{"compound": "rock-salt NbN(100) contact on CuPN2(101)", "method": "r2SCAN+rVV10 with HSE06 band edges", "remark": "this method failed a lab check: a barrier's change between two metals on one substrate", "electron barrier height [eV]": 2.06, "hole barrier height [eV]": 1.23}
{"compound": "rhombohedral MoS2(0001)/BaMg2As2(10-11) junction", "method": "r2SCAN+rVV10", "work of separation [J m⁻²]": 0.447, "shortest interatomic distance across the interface [Å]": 2.74, "interfacial dipole energy [eV]": 0.751}
{"compound": "InTe(110)/KAuO2(011) junction", "method": "r2SCAN+rVV10", "remark": "this method failed a lab check: work of separation", "work of separation [J m⁻²]": 0.420}
{"compound": "LaRh2(111)/LiCoO2(0001) junction", "method": "r2SCAN+rVV10", "shortest interatomic distance across the interface [Å]": 2.53, "interfacial dipole energy [eV]": 1.07}
{"compound": "Cu3Ge(001)/TeO2(101) junction", "method": "r2SCAN+rVV10", "shortest interatomic distance across the interface [Å]": 1.91, "interfacial dipole energy [eV]": 0.282}
{"compound": "cubic GeTe(100) on an AgIn5Se8(001) substrate", "method": "r2SCAN+rVV10 with HSE06 band edges", "valence band step from AgIn5Se8 to GeTe [eV]": 1.38, "conduction band step from AgIn5Se8 to GeTe [eV]": 0.481}
{"compound": "YCu5(0001)/body-centered cubic W(111) junction", "method": "r2SCAN+rVV10", "work of separation [J m⁻²]": 3.87, "shortest interatomic distance across the interface [Å]": 2.38, "contact potential difference [eV]": 0.295}
{"compound": "Al(110)/Te2SO7(110) junction, fit 3", "method": "r2SCAN+rVV10", "shortest interatomic distance across the interface [Å]": 1.77, "interfacial dipole energy [eV]": -1.35}